Calculated properties

| Crystal | Symmetry | Theory | Total magnetic moment per atom [μ_B/atom] |
|---|---|---|---|
| orthorhombic Nb₃MoO₈ | Cmmm, orthorhombic | WC | 0.19 |